We ran DFT (r2SCAN) on Na3NbSe4 in I-43m and found that its hole eff. mass (directional harmonic avg.) is 0.678 m_e.